First-principles data

1. LaCuGaGe2 (lanthanum copper gallium germanide) (space group I4mm): DFT-LDA density 7.55 g/cm3, DOS(E_F) 0.27 per eV per atom
2. NiOsIr2 (space group I4/mmm): r2SCAN meta-GGA density 19.75 g/cm3, signed distance to the hull of all other phases (positive above) 62 meV per atom, cohesive energy per atom 6.71 eV atom⁻¹, DOS(E_F) 0.92 per eV per atom